Calculated properties

cubic GaAs, B<sub>Ga</sub>-Cu<sub>Ga</sub>, charge 0, atom: As with 1 B at 2.13 Å, 1 Cu at 2.40 Å and 2 Ga at 2.48 to 2.52 Å, 2.1 Å from the defect / PBEsol ΔSCF on r²SCAN geometries (remark: such values missed their lab check; the ground state's spin is unsure; one k-point can split like atoms by about 0.3 eV; less sure, as charge may have moved towards the hole) / As 3d binding energy shift with respect to the pristine bulk: -0.22 eV